Calculated properties

Calculations on MoTiN2 [P3m1] with r2SCAN yield a density of states within about 0.4 eV of the Fermi energy of 0.436 states/eV per atom, an electron spin polarization in an energy window around EF of 4.62 % and a largest on-site spin moment of 0.416 μ_B.

Calculations on Mo3Ta3N4 [P4mm] ([110] axis strained uniaxially by +1%) with PBEsol yield a density of states within about 0.2 eV of the Fermi energy of 0.347 states/eV per atom.

Calculations on a sheet of InSbSTe2 with HSE06@PBE (remark: doubtful) yield an ionisation energy of 6.17 eV.

With PET-MAD-S 1.6+D3(BJ) (machine-learned potential), we obtain for CdZnAsI [P3m1] a formation energy per atom of -0.44 eV per atom.

With MACE-MPA-0 (machine-learned potential), we obtain for SnTiSr2O6 [P4mm] a cell volume per atom of 13.1 Å³ per atom.

With PBE, we obtain for NiPt3Si4 [Pm] (under biaxial strain of +2% in the (001) plane) a longest Ni–neighbour distance in the first coordination sphere of 2.880 angstrom and an εzz (z normal to the (001) plane) of -1.926 %.

With LDA, we obtain for ScNbO4 (scandium niobate) [P-4m2] a direction-averaged hole mass mh (harmonic mean) of 1.238 mₑ.

With PBE0@PBE, we obtain for ZrHf3O8 [Cmmm] (pressurized to 5 GPa) a theoretical electronic band gap of 6.18 eV.

Calculations on NbWO5 [Amm2] with PBEsol yield a cell volume per atom of 13.5 Å³ per atom.

Calculations on SnGe2CO8 [Cmm2] with PET-MAD-S 1.6 (machine-learned potential) (remark: doubtful: it relaxed to a cell whose proportions differ from the given one's by over 8%) yield a cell volume per atom of 10.1 Å³ per atom.

Calculations on Ti2CaBaO6 [Fm-3m] (under biaxial strain of +2% in the (110) plane) with HSEsol yield a theoretical electronic band gap of 3.10 eV.

With PBE, we obtain for Ga4InP5 [I-4] (in the unit cell of InGa4As5) an average electron effective mass of 0.05 mₑ.